formula, system, theory, remark, ⁵⁷Fe hyperfine principal value of smallest magnitude [MHz], "⁵⁷Fe hyperfine coupling constant A2 (principal values A1, A2, A3 in order of magnitude) [MHz]", largest-magnitude principal component of A(⁵⁷Fe) [MHz], core-electron contribution to the iron-57 contact hyperfine constant [MHz]
wurtzite GaN, "substitutional Fe on the Ga site complexed with substitutional S on the N site, charge +1, spin 5/2, about C3v symmetry, nucleus: Fe with 3 N at 1.93 Å and 1 S at 2.29 Å, part of the defect and with the most spin", HSE06, "transition-metal guests' couplings missed their lab check; the orbital term is left out, and may be large", -8.48, -8.48, -9.08, -26.7